{"compound": "F⁻-induced Ta–O bond scission in the Ta2O5 model cluster TaO(OH)2-OTaO(OH)2 in water", "system": "3 added explicit waters, c(etchant) = 1 mol/L, via initial addition of the new group to the metal", "method": "LC-ωPBE-D3(BJ)/SMD//B3LYP-D4", "remark": "this method missed its lab check; the change with temperature is unreliable; the metal has fewer neighbors than in many solids, so may react far more easily than its film; the metal may hold too few waters; ωB97M-V's barriers on metals are below measured ones; forms with a further bridge, which can be much lower, were left out", "log10 of the Eyring rate constant per bond (s⁻¹) at 80 °C and 1 M etchant": 3.3}
{"compound": "a-In–Ga–Zn–O with cation ratio In:Ga:Zn = 1:4:1", "system": "In atom (bonded to 5 O; to 6 O without the defect; 2.32 Å from the defect) at an O vacancy (charge 0; the missing O was bonded to 1 In, 2 Ga and 1 Zn; nearest metals Ga at 1.5 Å, Zn at 1.8 Å, In at 2.3 Å, Ga at 2.8 Å and Zn at 3.1 Å)", "method": "r2SCAN", "remark": "such values missed their lab check, which had only other elements; a learned potential made the glass", "¹¹⁵In nuclear quadrupole coupling constant (C_Q) [MHz]": -212, "asymmetry parameter of the nuclear quadrupole interaction": 0.48}
{"compound": "substrate-free Hf0.5Zr0.5O2 film 6 cation layers thick, cut parallel to the (001) plane of the antipolar Pbca crystal", "system": "hkl in the 10.0 × 5.2 × 5.1 Å setting, alternating-plane Hf/Zr ordering, unpassivated, 2 Gd-substituted Hf sites and 1 O vacancy per 53 Å² cell, dopants in the first cation layer from the surface", "method": "r2SCAN on r2SCAN+rVV10 geometries", "remark": "not checked against measurements; includes a lasting rearrangement of the host", "solution energy with chemical potentials set by bixbyite-type Gd2O3 and m-HfO2 [eV per Gd]": -0.405, "dopant-induced shift in the vacuum-level step ΔE_vac (dopant side minus far side) [eV]": -0.17}
{"compound": "charge-compensated La/Gd co-doped polar orthorhombic Hf0.5Zr0.5O2 (Pca2_1) with La on 6.25% and Gd on 6.25% of cation sites and vacancies on 3.12% of O sites", "system": "zero stress, single Hf14Zr14La2Gd2O62 SQS, homogeneous polarization switching via Pbcm, O ions crossing the cation planes", "method": "r2SCAN+rVV10", "remark": "not checked against measurements", "energy barrier for polarization reversal [meV per formula unit]": 158.1, "energy of the polarization-reversed state with respect to the starting state, for a fixed dopant arrangement [meV per formula unit]": 37.1, "ferroelectric polarization Ps along c, half of the total reversal 2P_s [μC/cm2]": 69.4}
{"compound": "HCl-induced Zr–O bond scission in Zr(OSiH3)2(OH)-OSiH3 (a cluster representing zirconium silicate) in water", "system": "3 more waters included explicitly, 1 mol dm⁻³ etchant with its components already associated, metal first takes up the new ligand", "method": "ωB97M-V/SMD//B3LYP-D4", "remark": "this method missed its lab check; B3LYP-D4 and ωB97M-V disagree, so the saddle may be misplaced; the metal has fewer neighbors than in many solids, so may react far more easily than its film; the metal may hold too few waters; ωB97M-V's barriers on metals are below measured ones; forms with a further bridge, which can be much lower, were left out", "contribution of the gas-phase electronic energy to Δ‡G at T = 25 °C [kJ/mol]": 51.1, "continuum solvation contribution to the Gibbs energy of activation at 25 °C [kJ/mol]": -2.3, "zero-point correction to the Gibbs free energy barrier at 25 °C [kJ/mol]": -1.1, "thermal enthalpy component of the free energy barrier at 25 °C [kJ/mol]": -1.3, "−TΔS contribution to ΔG‡ at 25 °C [kJ/mol]": 6.2}
{"compound": "the reaction Al(CH3CH(CH2)CH3)2Cl* → Al(CH3CH(CH2)CH3)Cl* + CH3CH(CH2)CH3* on Al/Cu-terminated θ-CuAl2(101)", "method": "harmonic transition-state theory on RPBE//rev-vdW-DF2", "log10 of the forward rate constant in s⁻¹ at 200 °C": 6.6, "log10 of the forward rate constant in s⁻¹ at 300 °C": 7.6, "log10 of the forward rate constant in s⁻¹ at 400 °C": 8.3, "log10 of the reverse rate coefficient in s⁻¹ per surface site at 300 °C, for unit coverages of the reacting species": 5.7, "common logarithm of the reaction probability per molecule striking the surface from the gas at 300 °C": -9.1}
{"compound": "OH-terminated α-Al2O3(0001) with 15.3 bridging OH nm⁻²", "system": "band of the C-C stretch of CH bonded to two C and Hf (mixed with the bend of CH bonded to two C and Hf; C-C stretch of CH3 bonded to C; the highest in wavenumber of 4 such; one mode per cell) at the reacting site after the step O-H* + Hf(MeCp)2Me(OMe) → O-Hf(MeCp)2(OMe)* + CH4, cell area 1.4 nm²", "method": "rev-vdW-DF2", "remark": "such values missed their lab check in r2SCAN+rVV10; the product may have lower forms", "harmonic vibrational frequency [cm^-1]": 1489}
{"compound": "Ni2Al3", "space_group": "P-3m1", "system": "Mn migration by the vacancy mechanism, on Ni's site, paired with a vacancy of Ni", "method": "r2SCAN", "remark": "not checked against measurements; the whole cell distorts, so it may depend on the cell's size; activation energies built on it missed their lab check", "barrier to migration parallel to the (001) plane [eV]": 2.65, "Em (3D), upper bound [eV]": 2.82, "peak energy of the highest impurity–vacancy exchange step, measured from the most strongly bound impurity–vacancy pair [eV]": 1.61}